When ordered AlP0.75Sb0.25 (R3m) is calculated with PBEsol, the lowest optical-branch frequency at the BZ center (negative for an imaginary mode) is 52.15 cm^-1.

We ran PET-OMat-S (machine-learned potential) on V6GaPb (Pm-3) and found that its lowest optical-branch frequency at the BZ center (negative for an imaginary mode) is 78.78 cm^-1.

We ran SevenNet-0 (machine-learned potential) on B3Al5N8 (Pm) and found that its lowest optical-branch frequency at the BZ center (negative for an imaginary mode) is 139.6 cm^-1.

We ran vdW-DF2 on MnBr2 (P-3m1) (on the lattice of CoBr2) and found that its lowest optical-branch frequency at the BZ center (negative for an imaginary mode) is 88.06 cm^-1.

When NaI (Fm-3m) (-1.5% uniaxial strain along [111]) is calculated with PBEsol (remark: doubtful), the lowest optical-branch frequency at the BZ center (negative for an imaginary mode) is 127.1 cm^-1.

We ran r2SCAN on a freestanding sheet of copper tungsten sulfide (in-plane strain: +1%, biaxial) and found that its lowest optical-branch frequency at the BZ center (negative for an imaginary mode) is 91.34 cm^-1.

When omega-phase titanium is calculated with LDA, the lowest optical-branch frequency at the BZ center (negative for an imaginary mode) is 133.5 cm^-1.

When In4GaYN6 (Cm) is calculated with GFN1-xTB (tight binding), the lowest optical-branch frequency at the BZ center (negative for an imaginary mode) is 47.79 cm^-1.

When ZrSiO4 (Cmmm) is calculated with PBEsol, the lowest optical-branch frequency at the BZ center (negative for an imaginary mode) is 133.9 cm^-1.

When In2GaP3 (Imm2) (-1.6% uniaxial strain along [010]) is calculated with PET-OMAD-S (machine-learned potential), the lowest optical-branch frequency at the BZ center (negative for an imaginary mode) is 63.14 cm^-1.

When Li2Au (I4/mcm) is calculated with LDA, the lowest optical-branch frequency at the BZ center (negative for an imaginary mode) is 69.50 cm^-1.

We ran PET-MAD-S 1.6+D3(BJ) (machine-learned potential) on Rb2BaZnF6 (P4/mmm) and found that its lowest optical-branch frequency at the BZ center (negative for an imaginary mode) is -182.8 cm^-1.